Relaxed structures from a DFT study of these cases:
- the reaction C2H5S2* → C2H4 + HS* + S* at a full inhibitor layer of 1,2-ethanedithiol (bound by ethanedithiol → C2H5S2* + ½ H2; 3.4 per nm²) on bare TiN(100)
- the reaction C2H5S2* → C2H4S + S* + H* at a full inhibitor layer of 1,2-ethanedithiol (bound by ethanedithiol → C2H5S2* + ½ H2; 3.4 per nm²) on bare TiN(100)

They can include metastable forms and reference structures, such as a clean host or a free molecule. Learned potentials proposed many of the starting structures, and made any amorphous part.

A slab (C12H30N80S12Ti80), relaxed in r2SCAN+rVV10 with the first 80 atoms held:
214
Lattice="13.3585 0 0 0 13.3585 0 0 0 27.5" pbc="T T F"
N 0 0 6
N 6.679 0 6
Ti 4.676 0.668 6
Ti 11.355 0.668 6
N 2.672 1.336 6
N 9.351 1.336 6
Ti 0.668 2.004 6
Ti 7.347 2.004 6
N 5.343 2.672 6
N 12.023 2.672 6
Ti 3.34 3.34 6
Ti 10.019 3.34 6
N 1.336 4.008 6
N 8.015 4.008 6
Ti 6.011 4.676 6
Ti 12.691 4.676 6
N 4.008 5.343 6
N 10.687 5.343 6
Ti 2.004 6.011 6
Ti 8.683 6.011 6
N 0 6.679 6
N 6.679 6.679 6
Ti 4.676 7.347 6
Ti 11.355 7.347 6
N 2.672 8.015 6
N 9.351 8.015 6
Ti 0.668 8.683 6
Ti 7.347 8.683 6
N 5.343 9.351 6
N 12.023 9.351 6
Ti 3.34 10.019 6
Ti 10.019 10.019 6
N 1.336 10.687 6
N 8.015 10.687 6
Ti 6.011 11.355 6
Ti 12.691 11.355 6
N 4.008 12.023 6
N 10.687 12.023 6
Ti 2.004 12.691 6
Ti 8.683 12.691 6
Ti 0 0 8.112
Ti 6.679 0 8.112
N 4.676 0.668 8.112
N 11.355 0.668 8.112
Ti 2.672 1.336 8.112
Ti 9.351 1.336 8.112
N 0.668 2.004 8.112
N 7.347 2.004 8.112
Ti 5.343 2.672 8.112
Ti 12.023 2.672 8.112
N 3.34 3.34 8.112
N 10.019 3.34 8.112
Ti 1.336 4.008 8.112
Ti 8.015 4.008 8.112
N 6.011 4.676 8.112
N 12.691 4.676 8.112
Ti 4.008 5.343 8.112
Ti 10.687 5.343 8.112
N 2.004 6.011 8.112
N 8.683 6.011 8.112
Ti 0 6.679 8.112
Ti 6.679 6.679 8.112
N 4.676 7.347 8.112
N 11.355 7.347 8.112
Ti 2.672 8.015 8.112
Ti 9.351 8.015 8.112
N 0.668 8.683 8.112
N 7.347 8.683 8.112
Ti 5.343 9.351 8.112
Ti 12.023 9.351 8.112
N 3.34 10.019 8.112
N 10.019 10.019 8.112
Ti 1.336 10.687 8.112
Ti 8.015 10.687 8.112
N 6.011 11.355 8.112
N 12.691 11.355 8.112
Ti 4.008 12.023 8.112
Ti 10.687 12.023 8.112
N 2.004 12.691 8.112
N 8.683 12.691 8.112
N 13.356 0.002 10.244
Ti 4.675 0.666 10.235
Ti 11.329 0.656 10.218
N 2.672 1.335 10.24
Ti 0.685 2.029 10.245
N 12.015 2.671 10.249
Ti 3.315 3.333 10.218
N 8.008 3.999 10.25
Ti 6.035 4.693 10.234
Ti 12.696 4.674 10.226
N 4.005 5.341 10.239
N 10.684 5.339 10.246
Ti 1.985 6.002 10.232
Ti 8.671 6 10.231
N 6.68 6.682 10.249
Ti 4.68 7.344 10.215
Ti 11.356 7.346 10.218
N 2.671 8.009 10.233
N 9.353 8.018 10.234
Ti 0.675 8.701 10.233
Ti 7.348 8.671 10.222
N 5.346 9.36 10.239
Ti 3.327 10.014 10.217
Ti 12.699 11.328 10.232
Ti 6.037 11.381 10.249
N 4.011 12.021 10.249
Ti 2.004 12.694 10.219
N 6.679 0.001 10.27
N 9.35 1.336 10.27
Ti 7.362 1.974 10.251
N 5.346 2.675 10.252
Ti 9.993 3.343 10.251
N 1.331 4.013 10.255
N 13.356 6.686 10.253
N 12.021 9.344 10.257
Ti 10.025 10.039 10.257
N 1.34 10.691 10.257
N 8.02 10.687 10.254
N 10.69 12.021 10.253
Ti 8.679 12.699 10.259
Ti 12.016 2.672 12.249
Ti 3.997 5.341 12.229
Ti 9.347 8.01 12.223
Ti 5.352 9.339 12.225
Ti 0.004 13.357 12.243
N 4.652 0.676 12.308
N 11.378 0.668 12.257
Ti 2.671 1.367 12.326
Ti 5.346 2.667 12.253
N 3.356 3.346 12.304
Ti 7.993 4.037 12.329
N 5.977 4.699 12.317
N 12.681 4.677 12.31
Ti 10.682 5.35 12.317
N 2.003 6.02 12.329
N 8.683 6.016 12.341
Ti 13.349 6.69 12.274
N 4.668 7.345 12.296
N 11.33 7.331 12.271
Ti 2.678 8.026 12.306
N 0.699 8.689 12.327
N 7.351 8.689 12.317
N 3.374 9.994 12.288
Ti 8.009 10.698 12.336
N 12.714 11.334 12.323
Ti 3.984 12.013 12.269
Ti 10.7 12.005 12.318
N 1.997 12.717 12.287
Ti 9.37 1.337 12.415
N 0.652 2.006 12.381
N 7.343 1.993 12.353
N 10.019 3.354 12.356
Ti 6.672 6.69 12.41
Ti 12.051 9.32 12.384
N 10.029 10.006 12.385
Ti 1.359 10.682 12.389
N 5.995 11.345 12.361
N 8.698 12.689 12.378
Ti 1.313 4.015 12.456
Ti 6.663 13.35 12.477
H 10.025 8.1 14.493
H 0.43 1.471 14.748
H 5.292 11.285 14.689
S 2.032 11.364 14.721
S 11.754 12.363 14.736
S 7.1 3.566 14.767
S 1.521 4.456 14.831
S 6.731 7.187 14.845
S 12.38 8.559 14.8
S 6.407 0.066 14.902
S 9.981 1.734 14.87
S 2.854 7.661 14.898
S 2.835 1.472 14.956
S 11.125 5.307 14.962
S 8.213 10.504 15.014
H 2.793 0.11 15.095
H 7.947 9.169 15.074
H 12.179 11.123 15.09
H 8.138 2.727 15.167
H 1.563 7.543 15.28
C 10.717 8.071 15.346
H 10.175 4.43 15.351
C 1.12 1.737 15.547
H 5.128 5.501 15.528
H 4.192 9.511 15.48
C 5.772 11.832 15.503
H 8.917 13.043 15.472
C 6.079 5.87 15.927
C 3.282 9.105 15.924
C 9.673 0.3 15.957
C 0.911 3.174 15.978
C 10.592 6.721 16.014
H 10.345 8.825 16.045
H 13.197 3.334 16.134
C 2.202 10.162 16.076
C 6.839 10.973 16.143
C 7.033 4.714 16.182
H 9.543 6.562 16.273
H 1.232 9.692 16.258
H 5.002 12.044 16.253
C 10.906 12.847 16.279
H 0.961 1.051 16.383
H 8.037 5.076 16.405
H 6.426 10.028 16.509
H 10.636 11.932 16.813
H 11.623 0.058 16.873
H 9.238 0.678 16.886
H 1.425 3.36 16.923
H 5.856 6.343 16.887
H 11.206 6.677 16.914
H 3.545 8.698 16.904
H 6.675 4.119 17.026
H 2.448 10.757 16.961
H 7.304 11.503 16.976

A slab (C12H30N80S12Ti80), relaxed in r2SCAN+rVV10 with the first 80 atoms held:
214
Lattice="13.3585 0 0 0 13.3585 0 0 0 27.5" pbc="T T F"
N 0 0 6
N 6.679 0 6
Ti 4.676 0.668 6
Ti 11.355 0.668 6
N 2.672 1.336 6
N 9.351 1.336 6
Ti 0.668 2.004 6
Ti 7.347 2.004 6
N 5.343 2.672 6
N 12.023 2.672 6
Ti 3.34 3.34 6
Ti 10.019 3.34 6
N 1.336 4.008 6
N 8.015 4.008 6
Ti 6.011 4.676 6
Ti 12.691 4.676 6
N 4.008 5.343 6
N 10.687 5.343 6
Ti 2.004 6.011 6
Ti 8.683 6.011 6
N 0 6.679 6
N 6.679 6.679 6
Ti 4.676 7.347 6
Ti 11.355 7.347 6
N 2.672 8.015 6
N 9.351 8.015 6
Ti 0.668 8.683 6
Ti 7.347 8.683 6
N 5.343 9.351 6
N 12.023 9.351 6
Ti 3.34 10.019 6
Ti 10.019 10.019 6
N 1.336 10.687 6
N 8.015 10.687 6
Ti 6.011 11.355 6
Ti 12.691 11.355 6
N 4.008 12.023 6
N 10.687 12.023 6
Ti 2.004 12.691 6
Ti 8.683 12.691 6
Ti 0 0 8.112
Ti 6.679 0 8.112
N 4.676 0.668 8.112
N 11.355 0.668 8.112
Ti 2.672 1.336 8.112
Ti 9.351 1.336 8.112
N 0.668 2.004 8.112
N 7.347 2.004 8.112
Ti 5.343 2.672 8.112
Ti 12.023 2.672 8.112
N 3.34 3.34 8.112
N 10.019 3.34 8.112
Ti 1.336 4.008 8.112
Ti 8.015 4.008 8.112
N 6.011 4.676 8.112
N 12.691 4.676 8.112
Ti 4.008 5.343 8.112
Ti 10.687 5.343 8.112
N 2.004 6.011 8.112
N 8.683 6.011 8.112
Ti 0 6.679 8.112
Ti 6.679 6.679 8.112
N 4.676 7.347 8.112
N 11.355 7.347 8.112
Ti 2.672 8.015 8.112
Ti 9.351 8.015 8.112
N 0.668 8.683 8.112
N 7.347 8.683 8.112
Ti 5.343 9.351 8.112
Ti 12.023 9.351 8.112
N 3.34 10.019 8.112
N 10.019 10.019 8.112
Ti 1.336 10.687 8.112
Ti 8.015 10.687 8.112
N 6.011 11.355 8.112
N 12.691 11.355 8.112
Ti 4.008 12.023 8.112
Ti 10.687 12.023 8.112
N 2.004 12.691 8.112
N 8.683 12.691 8.112
N 13.356 0.001 10.245
Ti 4.671 0.655 10.236
Ti 11.332 0.66 10.209
N 2.671 1.334 10.238
Ti 0.682 2.026 10.25
Ti 7.363 1.978 10.241
N 5.346 2.672 10.244
Ti 3.314 3.331 10.213
Ti 9.996 3.348 10.246
Ti 6.037 4.694 10.244
Ti 12.694 4.67 10.227
N 4.007 5.338 10.239
N 10.684 5.343 10.247
Ti 1.99 5.999 10.227
Ti 8.671 6.001 10.237
N 13.357 6.682 10.248
Ti 4.681 7.341 10.217
Ti 11.354 7.351 10.221
N 2.672 8.008 10.23
N 9.352 8.018 10.238
Ti 0.672 8.697 10.234
Ti 7.35 8.672 10.228
N 5.348 9.358 10.241
Ti 3.332 10.015 10.216
Ti 12.697 11.326 10.233
Ti 2.007 12.695 10.22
N 6.678 0.002 10.265
N 9.351 1.339 10.269
N 12.015 2.67 10.252
N 1.33 4.01 10.254
N 8.01 4.001 10.255
N 6.68 6.683 10.254
N 12.022 9.345 10.259
Ti 10.024 10.035 10.256
N 1.341 10.688 10.257
N 8.018 10.69 10.256
Ti 6.03 11.382 10.256
N 4.008 12.018 10.257
N 10.689 12.019 10.25
Ti 8.68 12.699 10.254
N 11.377 0.661 12.226
Ti 5.343 2.658 12.229
Ti 3.999 5.335 12.229
Ti 9.343 8.017 12.231
Ti 5.357 9.34 12.229
Ti 0.001 13.356 12.25
N 4.65 0.67 12.315
Ti 2.668 1.37 12.324
N 7.343 2.009 12.348
Ti 12.011 2.665 12.267
N 3.357 3.341 12.296
N 10.02 3.366 12.327
Ti 7.99 4.028 12.343
N 12.683 4.674 12.31
Ti 10.688 5.358 12.322
N 2.007 6.019 12.316
N 8.686 6.019 12.34
Ti 0.003 6.687 12.262
N 4.669 7.341 12.302
N 11.339 7.336 12.281
Ti 2.679 8.019 12.298
N 0.695 8.682 12.338
N 7.353 8.696 12.325
N 3.372 9.983 12.274
Ti 7.999 10.715 12.339
N 12.715 11.329 12.322
Ti 3.974 12.001 12.299
Ti 10.7 12.01 12.309
N 1.988 12.721 12.277
Ti 6.674 0.012 12.447
Ti 9.37 1.346 12.414
N 0.65 2.005 12.39
Ti 1.312 4.014 12.447
N 5.99 4.677 12.358
Ti 6.664 6.689 12.413
Ti 12.05 9.318 12.403
N 10.027 10.012 12.382
Ti 1.356 10.674 12.364
N 5.992 11.35 12.385
N 8.701 12.698 12.37
H 9.949 8.241 14.485
H 5.35 4.499 14.676
S 2.206 11.435 14.659
S 11.849 12.444 14.69
H 0.452 1.545 14.784
S 10.136 1.885 14.758
S 1.572 4.51 14.811
H 5.233 11.67 14.848
S 6.579 0.32 14.868
S 11.214 5.436 14.936
S 6.751 7.244 14.853
S 2.856 7.725 14.901
S 12.297 8.692 14.853
S 2.857 1.526 14.952
S 8.162 10.633 15.033
H 2.799 0.159 15.088
S 7.698 4.037 15.054
H 7.814 9.318 15.138
H 12.238 11.203 15.09
H 7.469 2.719 15.238
H 4.385 9.502 15.211
H 1.577 7.804 15.332
C 10.624 8.159 15.349
H 10.405 4.438 15.366
C 6.021 4.601 15.532
C 1.155 1.813 15.571
C 5.837 12.185 15.596
H 9.094 13.255 15.57
C 3.52 9.171 15.792
C 9.893 0.528 15.958
C 0.965 3.256 15.989
C 6.044 6.031 16.028
C 10.479 6.776 15.95
C 2.54 10.301 16.042
H 9.415 6.557 16.07
H 10.234 8.877 16.074
H 13.255 3.43 16.156
C 6.863 11.242 16.191
C 11.13 13.069 16.248
H 5.678 3.926 16.32
H 5.015 6.325 16.255
H 1.007 1.138 16.417
H 1.587 9.905 16.404
H 5.163 12.5 16.399
H 6.386 10.345 16.596
H 11.901 0.306 16.741
H 3.896 8.785 16.743
H 2.954 10.926 16.84
H 9.536 0.979 16.888
H 1.492 3.45 16.926
H 6.634 6.098 16.945
H 10.98 6.725 16.918
H 10.888 12.204 16.871
H 7.407 11.74 16.994

A slab (C10H26N80S11Ti80), relaxed in r2SCAN+rVV10 with the first 80 atoms held:
207
Lattice="13.3585 0 0 0 13.3585 0 0 0 27.5" pbc="T T F"
N 0 0 6
N 6.679 0 6
Ti 4.676 0.668 6
Ti 11.355 0.668 6
N 2.672 1.336 6
N 9.351 1.336 6
Ti 0.668 2.004 6
Ti 7.347 2.004 6
N 5.343 2.672 6
N 12.023 2.672 6
Ti 3.34 3.34 6
Ti 10.019 3.34 6
N 1.336 4.008 6
N 8.015 4.008 6
Ti 6.011 4.676 6
Ti 12.691 4.676 6
N 4.008 5.343 6
N 10.687 5.343 6
Ti 2.004 6.011 6
Ti 8.683 6.011 6
N 0 6.679 6
N 6.679 6.679 6
Ti 4.676 7.347 6
Ti 11.355 7.347 6
N 2.672 8.015 6
N 9.351 8.015 6
Ti 0.668 8.683 6
Ti 7.347 8.683 6
N 5.343 9.351 6
N 12.023 9.351 6
Ti 3.34 10.019 6
Ti 10.019 10.019 6
N 1.336 10.687 6
N 8.015 10.687 6
Ti 6.011 11.355 6
Ti 12.691 11.355 6
N 4.008 12.023 6
N 10.687 12.023 6
Ti 2.004 12.691 6
Ti 8.683 12.691 6
Ti 0 0 8.112
Ti 6.679 0 8.112
N 4.676 0.668 8.112
N 11.355 0.668 8.112
Ti 2.672 1.336 8.112
Ti 9.351 1.336 8.112
N 0.668 2.004 8.112
N 7.347 2.004 8.112
Ti 5.343 2.672 8.112
Ti 12.023 2.672 8.112
N 3.34 3.34 8.112
N 10.019 3.34 8.112
Ti 1.336 4.008 8.112
Ti 8.015 4.008 8.112
N 6.011 4.676 8.112
N 12.691 4.676 8.112
Ti 4.008 5.343 8.112
Ti 10.687 5.343 8.112
N 2.004 6.011 8.112
N 8.683 6.011 8.112
Ti 0 6.679 8.112
Ti 6.679 6.679 8.112
N 4.676 7.347 8.112
N 11.355 7.347 8.112
Ti 2.672 8.015 8.112
Ti 9.351 8.015 8.112
N 0.668 8.683 8.112
N 7.347 8.683 8.112
Ti 5.343 9.351 8.112
Ti 12.023 9.351 8.112
N 3.34 10.019 8.112
N 10.019 10.019 8.112
Ti 1.336 10.687 8.112
Ti 8.015 10.687 8.112
N 6.011 11.355 8.112
N 12.691 11.355 8.112
Ti 4.008 12.023 8.112
Ti 10.687 12.023 8.112
N 2.004 12.691 8.112
N 8.683 12.691 8.112
N 13.354 0.008 10.241
Ti 4.676 0.677 10.224
Ti 11.324 0.654 10.218
N 2.669 1.335 10.24
Ti 0.689 2.04 10.241
Ti 7.367 1.971 10.247
N 5.348 2.677 10.249
N 12.016 2.67 10.245
Ti 3.317 3.336 10.212
N 8.009 3.994 10.249
Ti 6.031 4.688 10.23
Ti 12.694 4.675 10.226
N 4.003 5.339 10.24
N 10.68 5.338 10.243
Ti 1.971 5.987 10.23
Ti 8.667 5.996 10.227
N 6.681 6.677 10.248
Ti 4.695 7.341 10.215
Ti 11.362 7.339 10.213
N 2.67 8.007 10.242
N 9.355 8.016 10.23
Ti 0.665 8.724 10.23
Ti 7.345 8.671 10.224
N 5.341 9.36 10.239
Ti 3.312 10.033 10.207
Ti 12.714 11.325 10.225
Ti 6.046 11.375 10.242
N 4.015 12.027 10.236
Ti 1.995 12.678 10.216
N 6.683 0.001 10.267
N 9.353 1.335 10.267
Ti 9.995 3.339 10.251
N 1.33 4.011 10.255
N 13.353 6.689 10.269
N 12.016 9.343 10.256
Ti 10.027 10.041 10.252
N 1.343 10.691 10.252
N 8.026 10.686 10.252
N 10.696 12.018 10.257
Ti 8.684 12.699 10.256
Ti 0.001 0.015 12.233
Ti 12.022 2.674 12.245
Ti 4.008 5.331 12.232
N 11.315 7.322 12.25
Ti 2.638 7.943 12.216
Ti 9.338 8.007 12.219
Ti 5.431 9.303 12.221
Ti 4.028 12.118 12.217
N 4.653 0.685 12.307
N 11.378 0.674 12.26
Ti 2.649 1.376 12.325
N 7.349 1.989 12.346
Ti 5.338 2.651 12.256
N 3.356 3.339 12.307
Ti 7.988 4.029 12.323
N 5.977 4.697 12.308
N 12.678 4.678 12.314
Ti 10.676 5.343 12.317
N 8.685 6.003 12.333
Ti 13.318 6.687 12.313
N 4.653 7.346 12.325
N 0.704 8.694 12.298
N 7.361 8.681 12.327
Ti 8.028 10.704 12.337
N 6.003 11.344 12.339
N 12.718 11.339 12.333
Ti 10.698 12.007 12.325
N 2.001 12.711 12.28
Ti 9.374 1.333 12.424
N 0.649 2.006 12.376
N 10.019 3.348 12.355
N 2 6.031 12.357
Ti 6.676 6.671 12.418
Ti 12.037 9.308 12.383
N 3.397 9.997 12.403
N 10.033 10.005 12.382
N 8.7 12.688 12.389
Ti 1.324 4.032 12.465
Ti 6.689 13.346 12.476
Ti 1.279 10.755 12.68
H 3.213 10.111 13.436
H 10.006 7.95 14.421
H 5.233 11.198 14.633
H 0.302 1.564 14.745
S 7.024 3.516 14.741
S 12.378 8.435 14.73
S 1.593 4.447 14.835
S 6.779 7.108 14.844
S 1.724 10.88 14.838
S 11.715 12.353 14.754
S 6.322 0.001 14.886
S 9.91 1.688 14.879
S 2.69 1.247 14.953
S 11.083 5.208 14.955
S 8.166 10.46 15.017
H 2.465 13.254 15.019
H 7.916 9.123 15.056
H 12.218 11.149 15.119
H 8.03 2.656 15.165
H 10.066 4.389 15.297
C 10.708 7.97 15.27
H 5.059 5.502 15.438
H 8.85 12.973 15.405
C 1.023 1.732 15.544
C 5.69 11.752 15.458
C 9.581 0.231 15.927
C 6.004 5.826 15.885
H 10.336 8.755 15.933
C 0.994 3.174 16.002
C 10.591 6.647 15.991
C 6.754 10.9 16.113
C 6.891 4.627 16.18
H 4.905 11.947 16.194
H 13.316 3.422 16.253
H 9.552 6.494 16.288
C 10.811 12.787 16.277
H 0.784 1.064 16.375
H 7.89 4.946 16.482
H 6.342 9.947 16.456
H 9.108 0.586 16.846
H 5.757 6.307 16.834
H 10.534 11.857 16.78
H 1.598 3.293 16.905
H 11.236 6.629 16.87
H 11.498 13.352 16.909
H 6.451 4.027 16.98
H 7.191 11.427 16.962
